Relaxed structures from a DFT study of an O vacancy near the interface of amorphous La2O3 on amorphous SiO2

They can include metastable forms and reference structures, such as a clean host or a free molecule. Learned potentials proposed many of the starting structures, and made any amorphous part.

A reaction's end (H2La36O123Si35), relaxed in r2SCAN:
196
Lattice="11 0 0 0 11 0 0 0 26.0342" pbc="T T T"
La 4.858 10.494 0.024
Si 1.215 3.904 0.142
O 5.837 8.156 0.156
La 1.22 0.846 0.328
O 1.085 8.127 0.403
O 7.318 0.013 0.64
O 9.894 0.421 0.875
La 8.499 3.016 0.853
O 2.669 3.586 0.879
La 10.143 6.534 0.896
O 0.032 3.218 1.017
O 2.953 10.526 0.965
O 6.002 3.212 1.459
La 2.629 6.571 1.528
O 8.683 4.976 2.189
La 7.206 8.921 2.278
O 5.279 10.47 2.387
O 0.553 5.877 2.639
O 9.503 8.29 2.606
O 1.299 0.935 2.706
O 8.573 2.1 3.025
O 3.978 5.467 3.174
La 10.161 0.034 3.324
La 3.294 3.253 3.257
La 6.556 5.18 3.252
La 2.901 10.305 3.297
O 2.53 8.013 3.371
La 6.433 1.261 3.501
La 10.489 3.779 3.691
O 6.262 7.563 3.797
O 5.394 3.313 4.146
O 7.897 10.326 4.225
La 0.103 7.484 4.298
O 1.728 3.433 4.827
O 0.7 9.951 4.876
O 10.451 1.687 4.995
La 4.006 7.1 5.025
O 3.642 0.672 5.105
O 10.479 5.309 5.396
O 7.187 5.313 5.505
O 6.431 1.416 5.871
La 7.439 8.521 5.86
La 1.476 1.228 6.07
O 1.801 7.264 6.089
La 8.671 1.055 6.362
La 5.67 3.695 6.415
O 9.61 7.958 6.511
O 3.974 5.319 6.618
O 5.197 8.411 6.645
La 1.559 4.977 6.671
La 4.925 10.929 7.097
La 8.852 5.523 7.242
La 0.784 9.039 7.201
O 8.656 3.083 7.538
O 7.519 10.268 7.524
O 10.536 0.261 7.729
O 1.583 2.812 7.833
O 2.615 10.495 7.843
O 4.973 2.058 8.308
O 10.889 5.147 8.366
O 6.312 4.903 8.452
La 4.899 6.742 8.741
La 10.544 2.736 9.201
La 9.16 9.91 9.185
La 7.066 2.849 9.306
La 3.236 3.223 9.411
O 2.85 5.77 9.45
O 0.514 8.767 9.602
O 8.752 1.208 10.01
O 4.558 9.018 10.03
O 8.845 4.206 10.249
La 2.517 10.141 10.185
La 0.69 6.053 10.26
O 2.577 1.367 10.743
O 1.074 3.74 10.708
O 5.709 6.51 11.164
H 2.734 7.553 11.226
La 6.3 8.761 11.519
O 8.55 9.844 11.478
O 6.533 2.707 11.618
O 4.053 3.783 11.733
H 2.323 7.863 11.787
La 7.954 5.289 11.931
La 8.338 1.101 12.264
La 1.914 2.625 12.522
Si 5.352 3.243 12.562
O 10.639 6.299 12.625
O 6.062 10.961 12.584
O 10.865 1.477 12.739
O 1.363 9.507 12.691
La 4.205 6.025 12.809
La 10.019 8.703 12.785
O 8.747 3.4 13.266
O 1.888 5.046 13.257
O 5.885 4.537 13.369
O 8.043 7.505 13.37
O 4.71 2.075 13.524
O 3.51 10.809 13.452
Si 4.992 0.468 13.652
Si 0.52 5.669 13.838
O 5.537 7.733 13.846
Si 2.127 10.112 13.961
O 9.646 10.653 14.093
Si 10.704 0.846 14.234
Si 6.974 7.706 14.579
O 1.216 0.299 14.684
Si 9.416 3.523 14.707
O 10.644 4.607 14.705
O 0.916 6.908 14.882
O 2.568 8.917 14.996
O 5.546 0.217 15.143
O 10.1 2.087 15.159
O 7.248 9.141 15.321
O 3.473 6.348 15.43
Si 2.241 7.467 15.628
O 8.234 4.041 15.739
O 7.256 6.555 15.711
Si 6.572 10.393 16.069
O 5.552 4.717 16.276
Si 7.164 5.088 16.38
O 7.724 0.417 16.59
Si 4.158 5.431 16.648
O 3.021 4.347 17.062
O 2.102 7.643 17.23
O 5.673 9.863 17.294
O 0.939 2.811 17.754
O 4.377 6.482 17.864
Si 8.232 1.082 17.965
O 9.836 1.297 18.035
O 7.538 5.099 17.977
Si 2.346 3.447 18.226
O 7.501 2.499 18.264
Si 3.212 7.483 18.412
O 3.402 2.278 18.59
Si 10.691 2.482 18.741
Si 5.188 9.749 18.809
O 9.706 3.768 18.902
Si 8.082 3.882 18.9
O 3.837 8.884 18.854
O 7.848 0.101 19.166
O 4.841 0.207 19.432
O 1.921 4.311 19.54
O 6.391 9.018 19.643
O 2.52 6.832 19.69
Si 3.742 1.308 19.842
O 0.238 2.059 20.213
Si 7.635 9.911 20.192
O 2.399 0.56 20.347
O 7.576 4.046 20.43
O 9.047 9.169 20.442
Si 2.431 5.473 20.537
O 4.33 2.263 21.017
O 3.883 4.948 21.039
Si 1.051 1.003 21.142
O 0.308 8.133 21.322
O 0.07 10.745 21.329
Si 10.277 9.358 21.5
O 7.075 10.557 21.56
O 1.475 5.844 21.798
Si 4.345 3.641 21.86
Si 7.402 3.815 22.012
O 2.867 8.026 22.183
Si 1.356 7.396 22.314
O 5.826 3.902 22.418
O 1.549 1.643 22.549
O 7.924 2.338 22.481
O 8.136 4.988 22.837
O 4.773 9.699 22.848
Si 6.308 10.191 22.903
O 9.614 9.336 22.962
O 3.374 3.493 23.157
Si 3.897 8.412 23.352
O 7.128 9.048 23.695
O 6.28 0.572 23.76
Si 2.392 2.315 23.769
O 4.921 7.243 23.771
O 0.923 7.643 23.843
Si 7.51 1.668 23.91
Si 8.667 8.691 24.063
O 8.861 7.109 24.207
Si 8.209 5.61 24.331
O 8.755 0.846 24.579
O 1.275 3.013 24.749
O 3.1 8.811 24.719
O 3.339 1.454 24.75
O 0.85 10.215 24.762
O 6.992 2.792 24.902
O 6.712 5.82 24.974
Si 1.409 8.756 24.999
Si 5.479 6.874 25.278
O 9.112 4.84 25.373
O 8.978 9.31 25.53
La 4.88 3.62 25.655
O 1.082 5.463 25.937
Si 8.744 10.891 25.938
O 4.418 5.909 26.009

A reaction's end (H2La36O123Si35), relaxed in r2SCAN:
196
Lattice="11 0 0 0 11 0 0 0 26.0342" pbc="T T T"
La 4.889 10.351 0.019
Si 1.385 3.819 0.149
O 5.715 8.007 0.214
La 1.288 0.769 0.426
O 0.921 8.099 0.362
O 7.359 10.811 0.612
O 9.929 0.364 0.834
La 8.669 2.936 0.758
O 2.76 3.306 0.916
O 0.115 3.225 0.961
La 10.312 6.321 0.969
O 2.996 10.364 1.007
La 2.807 6.89 1.34
O 6.28 3.188 1.409
O 8.747 4.898 2.203
La 7.24 8.769 2.39
O 5.329 10.366 2.412
O 9.548 8.198 2.631
O 0.894 5.859 2.688
O 1.246 0.69 2.834
O 8.592 1.955 2.885
O 4.115 5.763 2.915
La 6.472 4.985 3.074
La 6.408 1.294 3.34
La 10.047 10.96 3.333
La 2.834 3.841 3.399
O 2.537 8.158 3.399
La 3.05 10.394 3.393
O 4.941 3.103 3.869
O 6.422 7.394 4.034
La 9.873 3.81 4.118
La 0.263 7.489 4.242
O 7.85 10.205 4.242
O 1.234 3.36 4.967
O 7.516 4.231 4.991
La 4.012 7.139 4.964
O 10.143 1.558 5.06
O 0.291 9.761 5.216
O 3.35 0.224 5.572
O 10.311 5.636 5.596
O 6.255 1.345 5.68
O 3.675 4.977 5.675
La 7.412 8.595 5.989
La 1.218 1.155 6.091
La 5.507 3.515 6.169
O 1.828 7.293 6.212
La 8.396 1.126 6.433
La 1.492 4.947 6.75
O 5.212 8.273 6.76
La 0.708 8.932 7.393
La 4.73 10.68 7.44
La 8.813 5.555 7.517
O 9.152 8.029 7.518
O 7.303 10.322 7.578
O 8.667 3.106 7.685
O 10.387 0.376 7.883
O 1.473 2.68 7.866
O 6.292 5.143 7.996
O 2.407 10.198 8.217
O 5.038 2.118 8.254
O 10.855 5.147 8.519
O 2.849 5.342 8.892
La 4.75 6.808 8.854
La 10.487 2.648 9.214
La 9.044 9.984 9.166
La 6.959 3.146 9.337
La 3.169 2.937 9.417
O 4.804 9.221 9.69
O 8.601 1.413 10.119
O 8.51 4.765 10.116
O 0.141 8.781 10.201
La 0.948 5.877 10.378
La 2.541 9.88 10.57
O 1.071 3.612 10.732
H 2.879 7.244 10.736
O 2.662 1.209 10.964
O 5.832 6.655 11.009
O 8.383 9.837 11.394
O 3.996 3.943 11.597
La 6.121 8.951 11.586
O 6.495 2.898 11.65
La 7.878 5.406 12.124
H 3.885 8.688 12.2
La 8.191 1.144 12.311
O 5.808 0.157 12.461
Si 5.255 3.465 12.508
La 10.182 8.824 12.527
La 1.96 2.617 12.612
O 10.594 6.354 12.584
La 4.093 6.36 12.743
O 10.884 1.568 12.788
O 1.437 9.689 12.86
O 1.865 5.171 13.101
O 8.725 3.438 13.23
O 5.77 4.765 13.309
O 8.155 7.634 13.33
O 4.608 2.309 13.502
Si 4.975 0.72 13.701
Si 0.506 5.727 13.776
O 5.655 7.755 13.861
O 3.518 0.054 13.96
O 9.592 10.7 13.968
Si 10.641 0.882 14.243
Si 2.126 10.236 14.196
O 10.711 4.568 14.603
Si 7.101 7.817 14.555
Si 9.419 3.556 14.668
O 1.096 0.359 14.852
O 0.915 6.915 14.87
O 6.005 0.628 14.962
O 9.975 2.095 15.172
O 2.49 8.985 15.185
O 7.286 9.274 15.273
O 3.479 6.422 15.397
O 8.284 4.175 15.681
O 7.404 6.689 15.71
Si 2.203 7.478 15.677
Si 6.654 10.559 15.992
O 5.644 4.846 16.213
Si 7.246 5.223 16.363
Si 4.212 5.485 16.573
O 7.813 0.307 16.835
O 3.104 4.352 16.943
O 5.424 10.125 16.953
O 2.073 7.527 17.293
O 0.988 2.873 17.723
O 4.417 6.487 17.832
O 7.625 5.201 17.96
Si 8.299 1.158 18.105
O 9.91 1.336 18.134
Si 2.403 3.526 18.149
O 7.592 2.613 18.161
Si 3.272 7.493 18.401
Si 5.19 9.873 18.519
O 3.439 2.359 18.564
O 3.903 8.932 18.69
Si 10.774 2.558 18.759
O 9.789 3.848 18.891
Si 8.164 3.966 18.862
O 6.56 9.2 19.106
O 4.868 0.26 19.292
O 1.992 4.471 19.407
O 7.884 0.428 19.48
Si 3.774 1.337 19.772
O 2.724 6.925 19.784
Si 7.615 9.967 20.073
O 0.368 2.176 20.229
O 2.438 0.567 20.265
O 9.051 9.248 20.299
O 7.647 4.053 20.392
Si 2.482 5.521 20.528
O 4.377 2.235 20.979
Si 1.115 1.022 21.102
O 3.853 4.895 21.115
O 0.304 8.198 21.248
O 0.072 10.804 21.233
Si 10.26 9.422 21.387
O 6.802 10.146 21.449
O 1.443 5.888 21.726
Si 4.399 3.582 21.869
Si 7.472 3.767 21.968
O 2.832 8.04 22.242
Si 1.305 7.43 22.266
O 7.986 2.276 22.415
O 5.896 3.873 22.355
O 1.651 1.565 22.534
O 8.222 4.904 22.817
O 9.541 9.399 22.826
Si 6.263 10.066 22.93
O 4.71 9.653 23.126
O 3.512 3.351 23.21
Si 3.848 8.302 23.451
O 6.338 0.524 23.63
Si 7.559 1.605 23.845
Si 2.485 2.188 23.786
O 4.914 7.14 23.764
O 0.803 7.658 23.781
O 7.135 9 23.769
O 8.942 7.085 24.009
Si 8.715 8.662 23.979
Si 8.312 5.604 24.273
O 8.773 0.781 24.565
O 1.391 2.937 24.745
O 0.934 10.226 24.734
O 3.402 1.298 24.774
O 7.043 2.727 24.84
O 3.022 8.555 24.839
O 6.834 5.835 24.943
Si 1.315 8.716 24.97
O 9.225 4.864 25.334
Si 5.513 6.742 25.251
O 9.108 9.244 25.437
La 4.927 3.441 25.702
O 4.484 5.707 25.934
Si 8.79 10.788 25.904
O 1.373 5.398 25.982
